formula, space group, theory, magnetization M [Bohr magnetons per atom]
Ga₂₄In₇N₃₂Pb, P4̄3m, r2SCANh, 0.00
MnIr4Ga3, Pmmm, DFT (r2SCAN), 0.00